DFT results

r²SCAN+rVV10 predicts that a surface O atom (bonded to Ga, and to C of the adsorbate; 0.1 Å above the adsorbate-free surface's top heavy atom) beside intact adsorbed hexafluorobutadiene on bare amorphous InGaZnO4 (coverage 0.86 per nm²) (remark: one small patch, and a learned potential made the glass; a bond of the surface opens) has a bond length d(O-Ga) of 1.83 Å and an O–C bond length to the adsorbate of 1.32 Å.